Calculated properties

Sc2Tc3Rh (P6_3/mmc, No. 194) by r2SCAN => bulk modulus B 197 GPa
Hg2AsP3 (P2_1, No. 4) by r2SCAN+rVV10 => average volume per atom 23.7 Å^3/atom
cubic SrHfO3 (Pm-3m, No. 221) by r2SCANh => calculated band gap 5.23 eV [lab value: band gap 6.1 eV (cubic perovskite)]
HgCdAs2P2 (P4_1, No. 76) by r2SCAN => calculated direct band gap 0.89 eV
RuSbAs (P21/c) by r2SCAN+rVV10 => average volume per atom 18.9 Å^3/atom
Ni4SiO7 (P63), (20-21) surface by r2SCAN+U (remark: may be polar) => surface energy γ 1.44 J m⁻²
2H-MoS2 by r2SCAN+rVV10 => crystallographic density Dx 4.90 g/cm3, formation energy with respect to competing phases -258 meV per atom, atomization energy per atom 5.04 eV per atom [lab value: density 4.92 g/cm³ (molybdenite), cohesive energy 5.13 eV per atom (heats of formation)]
Ca2FeOsO6 (Pca2_1, No. 29) by r2SCAN+U => largest local moment 3.87 μB, saturation magnetization 0.00 T, energy change from FM to the most stable non-FM ordering -202 meV per magnetic atom